Crystal & Symmetry & Case & Functional & Lattice parameter a [angstrom] & Cell parameter along the c axis [angstrom] & Density ρ [g/cm^3] & Mean NN distance [angstrom] & Shortest Fe–neighbor distance in the first coordination shell [angstrom] & Maximum first-shell Fe–neighbour separation r_max [angstrom] \\
\hline
scandium bismuth iron oxide ScBi2FeO6 & R3 & +1% biaxial strain in the (0001) plane & PBE & 5.773 & 14.32 & 7.410 & 2.074 & 1.986 & 2.215 \\